Compound & Symmetry & System & Method & Remark & net magnetization [μB/atom] \\
\hline
(11$\bar{2}$0)-oriented Rh$_{2}$CoAl surface & P3m1 & 6.7 Å thick film & PBEsol & - & 0.40 \\
Pb2FeBiO6 & C2/m & - & r²SCAN & not the ground state & 0.30 \\